crystal  space group  case  method  a-axis lattice thermal conductivity [W m-1 K-1]  LTC along the b-axis [W m-1 K-1]  c-axis phonon thermal conductivity k_ph [W m-1 K-1]
KCaBr3 (potassium calcium bromide)  Pnma, #62  absolute temperature 300 K  r²SCAN+rVV10  0.70  0.71  0.55